DFT results

AlAuCaSr(1 1 0) surface (Amm2, orthorhombic), 6.2 Å film
functional: DFT-PBEsol
work function: 3.12 eV

CdCu2SiTe4 (Pmn2_1, orthorhombic)
functional: DFT-HSE06
formation energy: -0.31 eV per atom

Sr2BaO3 (Immm, orthorhombic)
functional: r2SCAN+D4
remark: doubtful
electron effective mass: 0.51 electron masses

CoIrMn6 (P-6m2, hexagonal), neutral Mn vacancy (VMn) (site 2 of 2), 24-atom cell
functional: DFT-r2SCAN
mean outward shift of the defect site's first shell of neighbours: -0.021 Å
largest shift of a host atom: 0.090 Å

Nb2WMoC4 (P3m1)
functional: HISS
density of states within about 0.2 eV of the Fermi level: 0.346 states/eV per atom

Ag7Pt (Fm-3m, cubic), neutral Pt vacancy (VPt), 32-atom cell, Pt-rich
functional: DFT-r2SCAN
formation energy: 1.46 eV

FeV11 (C2/m, monoclinic), neutral vanadium vacancy (Vac_{V}) (site 1 of 5), 24-atom cell
functional: DFT-r2SCAN
mean outward shift of the defect site's first shell of neighbours: -0.120 Å
largest shift of a host atom: 0.127 Å

NbTiO4 (Pmma, orthorhombic), neutral Nb vacancy (VNb), 24-atom cell, from the pure elements
functional: DFT-HSE06
remark: doubtful: it includes the strain energy of another functional's geometry
formation energy: 4.81 eV

Ni4Sc5Mg(1 0 1) surface (P4/mmm, tetragonal), 12.4 Å film
functional: DFT-HSE06
calculated band gap: 0.00 eV

Sn2InPd2RhY3 (Amm2, orthorhombic)
functional: DFT-PBEsol
lowest optical phonon at the zone centre (negative if imaginary): 91.65 cm⁻¹

Ag5PdBa6(0 1 0) surface (Cmmm, orthorhombic), 16.7 Å film
functional: r2SCAN+D3(BJ)-ATM
work function: 2.29 eV

PdAuAg (C2)
functional: DFT-PBEsol
bulk modulus: 166 GPa

Sc2SbTe (R-3m), (11-20) surface, 8.2 Å film
functional: DFT-r2SCAN
mean distance to the nearest neighbour: 2.861 Å
distance between the film's outermost nuclei: 6.753 Å
shortest distance between two atoms: 2.777 Å

Al2InAs3 (Cc, monoclinic)
functional: r2SCAN0
calculated widest gap near the Fermi level: 3.019 eV
calculated gap between filled and empty levels: 3.019 eV

ordered Sn0.8Ge0.2S0.8Se0.2 (Cm, monoclinic), neutral S vacancy (VS) (site 2 of 4), 30-atom cell
functional: DFT-PBEsol
calculated gap between filled and empty levels: 0.000 eV

Pt9CuZn2 (P4/mmm), Au substituting for Zn, 25% Au
functional: r2SCAN+SOC
density of states within about 0.4 eV of the Fermi level: 0.795 states/eV per atom

VHfGe(1 0 0) surface (P4/nmm, tetragonal), 7.3 Å film
functional: DFT-PBEsol
density of states within about 0.2 eV of the Fermi level: 0.961 states/eV per atom

AlGa2NAs2 (Cm, monoclinic)
functional: DFT-r2SCAN
lattice constant a: 12.36 Å
lattice constant b: 3.741 Å
lattice constant c: 5.197 Å
density: 5.018 g/cm³
mean distance to the nearest neighbour: 2.111 Å
β of the conventional cell: 114.6 °

tetragonal antiperovskite Li2HOCl, neutral H vacancy (VH), 40-atom cell
functional: B3PW91
calculated widest gap near the Fermi level: 3.723 eV
calculated gap between filled and empty levels: 3.623 eV
net spin moment of the cell: 1 μB
largest spin moment on one atom: 0.729 μB

InScSe2(11-20) surface (R-3m, rhombohedral), 9.6 Å film
functional: DFT-HSE06
surface energy: 0.56 J/m²

TiPtNiZn (I-4m2)
functional: DFT-r2SCAN
lattice constant a: 3.849 Å
lattice constant c: 7.298 Å

Mg3La3Ir2Au (P-62m), (10-10) surface, 6.5 Å film
functional: DFT-HSE06
remark: doubtful: it includes the strain energy of another functional's geometry
surface energy: 0.97 J/m²

Pd7Mo (Fmmm, orthorhombic), substitutional Cu impurity at the Pd site (CuPd) (next to 2 Mo and 10 Pd), 1 in 28
functional: DFT-r2SCAN
lattice constant a: 5.518 Å
lattice constant b: 5.520 Å
lattice constant c: 15.56 Å
mean distance from the doped site to its 12 nearest neighbours: 2.729 Å
change in volume per atom: -0.591 %

Ni2CoFe2Mn(1 1 0) surface (P4/mmm, tetragonal), 5.2 Å film
functional: DFT-PBEsol
magnetic moment: 2.08 μB per atom